Simulation summary

When amorphous silicon boron oxynitride (B/(Si+B) = 0.23, N/(N+O) = 0.77) is calculated with r²SCAN+rVV10 (remark: a learned potential made the glass), the ⟨Z*⟩ of B is 2.08 e, the ⟨Z*⟩ of N is -2.29 e, the ⟨Z*⟩ of O is -1.91 e and the ⟨Z*⟩ of Si is 3.27 e.
When an ytterbium substitutional on aluminum in amorphous Al-N (50 at.% N, balance Al) (avg. over sites) is calculated with HSE06 (remark: this method missed its lab check in oxides; a learned potential made the glass; only 1 of 6 sites gave a value), the vertical defect level above Ev, charge state +1 to 0 is 0.60 eV and the vertical (Franck–Condon) +1 → 0 transition level below the CBM is 3.01 eV.
We ran r²SCAN+rVV10 on amorphous Te0.49Ge0.26S0.25 (remark: a learned potential made the glass; this method failed its lab check; its conductivities tend to be low) and found that its kAF (T = 100 K) is 0.116 W m-1 K-1, its kAF (T = 150 K) is 0.122 W m-1 K-1, its kAF (T = 200 K) is 0.125 W m-1 K-1, its kAF (T = 250 K) is 0.126 W m-1 K-1, its kAF (T = 400 K) is 0.128 W m-1 K-1 and its kAF (T = 500 K) is 0.128 W m-1 K-1.
When amorphous Si60Mg40 oxynitride with 46% N is calculated with r²SCAN+rVV10 (remark: a learned potential made the glass; this method failed its lab check; its conductivities tend to be low), the kAF (T = 100 K) is 0.496 W m-1 K-1, the kAF (T = 150 K) is 0.756 W m-1 K-1, the kAF (T = 200 K) is 0.943 W m-1 K-1, the kAF (T = 250 K) is 1.08 W m-1 K-1, the kAF (T = 400 K) is 1.31 W m-1 K-1 and the kAF (T = 500 K) is 1.39 W m-1 K-1.